r2SCAN+U+rVV10 gives monoclinic C₄H₁₆Mn₂N₂O₁₄P₂ in P2₁/c a number of electrons in occupied 2p states per N atom of 3.9, an occupied N 2p band center relative to the valence band maximum of -8.27 eV, a number of electrons in occupied 1s states per H atom of 0.5, an occupied H 1s band center relative to the valence band maximum of -7.63 eV, a number of electrons in occupied 3d states per Mn atom of 5.2 and an occupied Mn 3d band center relative to the valence band maximum of -1.88 eV.
r2SCAN predicts that AgMnTaS4 in Imma has a plasma frequency of 1.87 eV, a Fermi-surface rms average of v_F of 3.45 ×10⁵ m/s, an electrical resistivity times electron MFP of 52.5 ×10⁻¹⁶ Ω m², a min. plasma freq. of 1.58 eV, a highest plasma frequency ω_p in any direction of 2.31 eV and a figure of merit ρλ along the optimal transport axis of 36.9 ×10⁻¹⁶ Ω m².